First-principles data

DFT-PBEsol run on rhombohedral MnCoF6 (R-3) (remark: not the ground state; without LO-TO splitting) finished: highest phonon wavenumber at q = 0 (without LO–TO splitting) = 556 cm⁻¹
DFT-PBEsol run on rhombohedral AlB4Sb5 (R3m) (remark: without LO-TO splitting) finished: highest phonon wavenumber at q = 0 (without LO–TO splitting) = 594 cm⁻¹
DFT (LDA) run on cubic K3VSe4 (I-43m) (remark: without LO-TO splitting) finished: highest phonon wavenumber at q = 0 (without LO–TO splitting) = 366 cm⁻¹
PET-OMat-S+D3(BJ) (machine-learned potential) run on monoclinic NbOCl2Br (C2/m), pressure: 2 GPa (remark: without LO-TO splitting) finished: highest phonon wavenumber at q = 0 (without LO–TO splitting) = 404 cm⁻¹
SevenNet-l3i5 (machine-learned potential) run on orthorhombic CrMo2Pd6Zn3 (Cmmm) (remark: not the ground state; doubtful: it relaxed to a cell whose proportions differ from the given one's by over 8%; without LO-TO splitting) finished: highest phonon wavenumber at q = 0 (without LO–TO splitting) = 219 cm⁻¹
PET-MAD-S 1.6 (machine-learned potential) run on tetragonal Ca3W2N6 (I4/mmm) (remark: without LO-TO splitting) finished: highest phonon wavenumber at q = 0 (without LO–TO splitting) = 911 cm⁻¹
DFT-r2SCAN run on tetragonal ZrRh2Li (P4/mmm), +2.4% [110]/[001] shear strain (remark: without LO-TO splitting) finished: highest phonon wavenumber at q = 0 (without LO–TO splitting) = 447 cm⁻¹
PET-OMat-S+D3(BJ) (machine-learned potential) run on AlAsO4 (I41md) (remark: without LO-TO splitting) finished: highest phonon wavenumber at q = 0 (without LO–TO splitting) = 834 cm⁻¹